First-principles data

W<sub>2</sub>Se<sub>3</sub>S, 2D slab, +2% biaxial strain in its plane | PW91 (remark: doubtful) | harmonic mean of the directional hole effective masses 0.411 m_e
Sc<sub>3</sub>In<sub>2</sub>AlN<sub>6</sub> (scandium indium aluminum nitride) (P3m1, #156) | PBE | average electron effective mass 0.26 m_e